Within rVV10, monoclinic HfZrSnSe5Te in Cm, #8 is found to have a DOS near EF (about ±0.4 eV) of 0.295 states/eV per atom, a polycrystalline shear modulus in the Voigt-Reuss-Hill approximation of 12.97 GPa, a Young's modulus (Voigt–Reuss–Hill average) of 33.96 GPa, a highest Γ-point phonon frequency of the simulation cell of 220.8 cm-1, a ΔH_mix relative to Hf2SnSe5Te (Cm) and Zr2SnSe5Te (Cm) of -0.659 meV atom⁻¹ and a Voigt-Reuss-Hill Poisson ratio ν_VRH of 0.309.
Pd3Se2 in R32 was studied in r²SCAN+SOC, where its DOS near EF (about ±0.4 eV) equals 0.380 states/eV per atom.
cubic MgTiF6 in Fm-3m, #225 (lattice fixed to that of MgZrF6) was studied in HSE06+BSE, where its Eb^exc of the direct-exciton ground state equals 3.722 eV, its optical gap (lowest bright exciton) equals 4.176 eV and its refractive index at 589 nm including excitonic effects equals 1.577.
Within r2SCAN, L12 Pt3Pb in Pm-3m (remark: without LO-TO splitting) is found to have a highest phonon wavenumber at q = 0 (without LO–TO splitting) of 150 cm-1.
orthorhombic V5Fe3 in Cmmm, #65 was studied in PET-OMat-S (machine-learned potential), where its polycrystalline shear modulus in the Voigt-Reuss-Hill approximation equals 85.95 GPa, its Young's modulus (Voigt–Reuss–Hill average) equals 224.7 GPa, its highest Γ-point phonon frequency of the simulation cell equals 314.9 cm-1, its Voigt-Reuss-Hill Poisson ratio ν_VRH equals 0.307, its polycrystalline longitudinal sound velocity equals 6.529 km s⁻¹ and its aggregate shear-wave velocity VS equals 3.444 km s⁻¹.
rhombohedral RbSbTe2 in R3m, #160 was studied in PET-OMat-S (machine-learned potential), where its volume per atom equals 39 A^3/atom.
orthorhombic Zn3TeO2 in Cmc21, #36 was studied in r2SCAN, where its volume per atom equals 16 A^3/atom.
tetragonal RbLiMoO4 in I-4, #82 was studied in HSE06, where its calculated lowest direct bandgap equals 6.211 eV.
Sc6InN7 in R-3 was studied in PBEsol (remark: without LO-TO splitting), where its highest phonon wavenumber at q = 0 (without LO–TO splitting) equals 581 cm-1.
ScZrN in P-6m2 (+1.5% biaxial strain in the (11-20) plane, other dimensions held) was studied in HSEsol, where its calculated electronic band gap equals 0.0 eV.
Within r²SCAN+D3(BJ), rhombohedral Sc2SiGeSe6 in R3, #146 is found to have a lowest optical phonon frequency at Γ (imaginary shown as negative) of 79.16 cm-1.
Within HSE06, LiGaSTe in Cc is found to have a volume per atom of 25 A^3/atom.
Within MACE-MPA-0 (machine-learned potential), monoclinic Zr6ScGa2N3 in C2/m, #12 is found to have a polycrystalline shear modulus in the Voigt-Reuss-Hill approximation of 51.29 GPa, a Young's modulus (Voigt–Reuss–Hill average) of 133.4 GPa, a Voigt-Reuss-Hill Poisson ratio ν_VRH of 0.301, a polycrystalline longitudinal sound velocity of 5.309 km s⁻¹, an aggregate shear-wave velocity VS of 2.834 km s⁻¹ and a θD from the mean sound velocity of 368.2 K.
LaInGe2 in P-3m1 was studied in PBEsol, where its B0 equals 65 GPa.
Within r2SCAN, M-type LuTaO4 in C2/c, #15 (remark: without LO-TO splitting) is found to have a highest phonon wavenumber at q = 0 (without LO–TO splitting) of 824 cm-1.
cubic Ni4InGe3 in Im-3m, #229 was studied in PBEsol+DMFT, where its calculated electronic band gap equals 0.0 eV.